compound & space group & system & method & remark & result & experimental value \\
\hline
MoPt2SiGe2 & Pmc21 & neutral C interstitial, 24-atom cell & SCAN+rVV10 & - & density of states within about 0.4 eV of the Fermi level 0.266 states/eV per atom & - \\
CoTa5 & P2/m, monoclinic & - & DFT-r2SCAN & - & magnetic moment 0.14 μB per atom & - \\
Au5Ba2Ge3 & P-4m2, tetragonal & neutral argon interstitial defect, simulation box of 30 atoms & DFT-PBEsol & - & density of states within about 0.4 eV of the Fermi level 0.351 states/eV per atom & - \\
zinc-blende aluminum antimonide & - & aluminum-site lead, 1/27 substitution & DFT-HSE06 & doubtful: the k-mesh, or the interpolation on it, may be too coarse & calculated widest gap near the Fermi level 0.400 eV; net spin moment of the cell 1 μB; largest spin moment on one atom 0.112 μB & undoped AlSb (F-43m): band gap = 1.63 eV (300 K, bulk) \\
magnesium telluride & R-3m, rhombohedral & - & HSE06+D3 & - & calculated band gap 2.86 eV & MgTe (phase not stated): band gap = 3.6 eV \\
Cd6K3Rb3As5P & P31m, trigonal & - & DFT-r2SCAN & doubtful: the gap is so narrow that the bands may be inverted & electron effective mass 0.03 electron masses & - \\
Y2Pt4ZnGa3 & C222 & Ge substituting for Ga (8-fold site), 1 in 9 & SG4 & - & density of states within about 0.4 eV of the Fermi level 0.481 states/eV per atom & - \\
VNbTa2O10 & Pm, monoclinic & - & DFT-r2SCAN & - & hole mass (harmonic mean over directions) 1.268 m_e & - \\
La3MnGaS7 & P63 & neutral H interstitial, 24-atom cell & HSEsol & not the ground state & calculated widest gap near the Fermi level 1.912 eV; calculated gap between filled and empty levels 0.100 eV; net spin moment of the cell 9 μB; largest spin moment on one atom 4.342 μB & - \\
ordered Hf0.75Ti0.25P & P3m1, trigonal & - & DFT-PBEsol & - & density of states within about 0.2 eV of the Fermi level 0.275 states/eV per atom; shear modulus (Hill average) 92.58 GPa; Young's modulus (Hill average) 231.0 GPa; elastic constant C11 232.5 GPa; elastic constant C12 100.9 GPa; elastic constant C13 110.3 GPa & - \\
ZnCu2SiSe2Te2 & C2, monoclinic & silicon-site antimony, 1/4 substitution & MS-B86bl & doubtful: it includes the strain energy of another functional's geometry & substitution energy 0.92 eV & - \\
NiScLaP2(10-10) surface & P63mc, hexagonal & t_film = 13.8 Å & DFT-r2SCAN & - & work function 3.17 eV & - \\
lead dioxide & Pnma, orthorhombic & lead-site cobalt, 1/8 substitution & DFT-PBEsol & - & substitution energy 0.74 eV & - \\
PdCs3H5 & P4/mbm, tetragonal & neutral cesium vacancy (10-fold site), simulation box of 36 atoms & r²SCAN+rVV10 & - & largest spin moment on one atom 0.103 μB & - \\
ZnCuBa2(10-10) surface & P63/mmc, hexagonal & t_film = 11.5 Å & WC & doubtful & density of states within about 0.2 eV of the Fermi level 0.717 states/eV per atom & - \\
ordered In0.6Al0.4Sb & I-4m2, tetragonal & neutral indium vacancy (site 1 of 2), simulation box of 30 atoms & DFT-HSE06 & - & calculated widest gap near the Fermi level 0.709 eV; calculated gap between filled and empty levels 0.000 eV & - \\
BiCu6O8 & Fm-3m, cubic & neutral oxygen vacancy, 30-atom supercell, referenced to the pure elements & DFT-HSE06 & doubtful: it includes the strain energy of another functional's geometry & formation energy 0.93 eV & - \\
Ti2InGa & P4/mmm & W substituting for Ti, 1 in 16 & DFT-PBEsol & - & density of states within about 0.4 eV of the Fermi level 0.700 states/eV per atom & - \\
Y2IrPt3Al4 & P-4m2 & neutral Y vacancy, 40-atom cell & DFT-HSE06 & - & density of states within about 0.4 eV of the Fermi level 0.444 states/eV per atom & - \\
MoTi2Si2 & P4/mbm, tetragonal & neutral molybdenum vacancy, simulation box of 40 atoms & DFT-PBEsol & - & density of states within about 0.4 eV of the Fermi level 0.531 states/eV per atom & - \\
WTe2 & P-6m2 & sheet, 2 layers & HISS & - & ionization energy 5.05 eV & - \\
Ga3Al3N5P & P1, triclinic & - & PET-OMat-S+D3(BJ) (machine-learned potential) & - & bulk modulus 156 GPa & - \\
WMo4S10 & Cm & sheet, 1 layer & HSE12 & - & calculated band gap 2.34 eV & Mo0.8W0.2S2 (alloy): optical gap = 1.82 eV (A exciton emission peak, exfoliated monolayer, photoluminescence) \\
Fe2NbBa3O9 & P-3m1, trigonal & neutral iron vacancy, simulation box of 30 atoms & r²SCAN+rVV10 & doubtful: the average over energy may be far from the value at the Fermi level itself, and can even change the other way & density of states within about 0.4 eV of the Fermi level 0.137 states/eV per atom; spin polarisation near the Fermi level 41.57 % & - \\
Pt4PdCu4 & I4/mmm & (100) surface, 8.0 Å film & PET-OMAD-S (machine-learned potential) & - & surface energy 2.29 J/m² & - \\
ordered Zr0.75Ti0.25S2 & R-3m, rhombohedral & 2D slab, thickness of 3 layers & r²SCAN+D3(BJ) & - & ionization energy 6.60 eV & - \\
VTa3(1 1 0) surface & Fm-3m, cubic & t_film = 4.5 Å & DFT (LDA) & - & density of states within about 0.2 eV of the Fermi level 1.479 states/eV per atom & - \\
ZnScMg2 & P4mm, tetragonal & - & r²SCAN-L & - & density of states within about 0.2 eV of the Fermi level 0.787 states/eV per atom; mean Fermi velocity 3.920 10⁵ m/s & - \\
Mo3W2Ta2P7 & P3m1, trigonal & neutral tantalum self-interstitial, simulation box of 56 atoms & DFT-r2SCAN & - & density of states within about 0.4 eV of the Fermi level 0.380 states/eV per atom & - \\
Ir3Cr(1 1 1) surface & Pm-3m, cubic & t_film = 8.7 Å & BLYP & doubtful & work function 4.74 eV & - \\
Sn3Si5C3Ge5 & Pm & Sb substituting for Ge (site 1 of 5), 1 in 10 & DFT-r2SCAN & - & density of states within about 0.4 eV of the Fermi level 0.129 states/eV per atom & - \\
CaCoS2O8 & C2/m & neutral H interstitial, 36-atom cell & optB88-vdW & - & net spin moment of the cell 8 μB; largest spin moment on one atom 2.430 μB & - \\